First-principles data

| Crystal | System | Theory | Remark | avg. phonon-defect scattering rate (ΔM only, f = 2 THz) [ns⁻¹] | avg. phonon-defect scattering rate (ΔM only, f = 3 THz) [ns⁻¹] | avg. phonon-defect scattering rate (ΔM only, f = 4 THz) [ns⁻¹] | avg. phonon-defect scattering rate (ΔM only, f = 6 THz) [ns⁻¹] | avg. phonon-defect scattering rate (ΔM only, f = 8 THz) [ns⁻¹] | avg. phonon-defect scattering rate (ΔM only, f = 12 THz) [ns⁻¹] |
|---|---|---|---|---|---|---|---|---|---|
| beta-SiC | substitutional Li impurity at the C site (LiC), charge +3, Li relaxed off the site, like an interstitial beside a vacancy, no free-carrier scattering, 1e20 defects/cm³ | r2SCAN + T-matrix and Boltzmann transport | this method missed its lab check on dopants that give free carriers | 0.0021 | 0.011 | 0.035 | 0.19 | 0.75 | 1.4 |